[r2SCAN] TaFeIr2 (P4/mmm): site magnetic moment (max.) = 2.71 μB, magnetization = 0.00 T, spin polarization ratio at the Fermi energy (absolute value) = 0.00 %, energy of the lowest non-ferromagnetic order relative to the ferromagnetic state = -76 meV per magnetic atom
[r2SCAN] Ti₃Co₄Zn (R3̄m): site magnetic moment (max.) = 1.16 μB, magnetization = 0.23 T, spin polarization ratio at the Fermi energy (absolute value) = 96 %, energy of the lowest non-ferromagnetic order relative to the ferromagnetic state = 18 meV per magnetic atom
[r2SCAN] Hf₇Ir(P₂O₇)₈ (P1) (remark: the magnetic order is undecided): site magnetic moment (max.) = 0.47 μB, magnetization = 0.01 T, energy of the lowest non-ferromagnetic order relative to the ferromagnetic state = 0.0 meV per magnetic atom
[r2SCANh] Mg₆VO₈ (Fm3̄m): site magnetic moment (max.) = 0.78 μB, magnetization = 0.00 T, energy of the lowest non-ferromagnetic order relative to the ferromagnetic state = -1 meV per magnetic atom
[r2SCAN] ordered Fe₃Ge₀.₅Si₀.₅ (P4/mmm): site magnetic moment (max.) = 2.72 μB, magnetization = 1.80 T, spin polarization ratio at the Fermi energy (absolute value) = 42 %, energy of the lowest non-ferromagnetic order relative to the ferromagnetic state = 48 meV per magnetic atom
[r2SCAN] Li₃Cu₄CoO₈ (C2/m) (remark: the magnetic order is undecided): site magnetic moment (max.) = 0.68 μB, magnetization = 0.13 T, spin polarization ratio at the Fermi energy (absolute value) = 63 %, energy of the lowest non-ferromagnetic order relative to the ferromagnetic state = 0.0 meV per magnetic atom
[r2SCAN+U] Ni₁₆SnSi₁₅O₄₈ (P1): site magnetic moment (max.) = 1.73 μB, magnetization = 0.00 T, energy of the lowest non-ferromagnetic order relative to the ferromagnetic state = -1 meV per magnetic atom
[r2SCAN+U] Cr₈Hf₇WF₄₈ (I4/mmm) (remark: the magnetic order is undecided): site magnetic moment (max.) = 3.17 μB, magnetization = 0.15 T, energy of the lowest non-ferromagnetic order relative to the ferromagnetic state = -7 meV per magnetic atom
[r2SCAN] Y₂Hf₂N₃ (R3̄m): site magnetic moment (max.) = 0.13 μB, magnetization = 0.00 T, spin polarization ratio at the Fermi energy (absolute value) = 0.00 %
[r2SCAN] TaFe₂B₂ (P4/mbm): site magnetic moment (max.) = 2.12 μB, magnetization = 0.00 T, spin polarization ratio at the Fermi energy (absolute value) = 0.00 %, energy of the lowest non-ferromagnetic order relative to the ferromagnetic state = -39 meV per magnetic atom
[r2SCAN] Zn₇RuO₂(O₂)₇ (P1): site magnetic moment (max.) = 0.73 μB, magnetization = 0.10 T
[r2SCAN] Sc8In7HfF48 (R-3) (remark: the magnetic order is undecided): site magnetic moment (max.) = 0.21 μB, magnetization = 0.01 T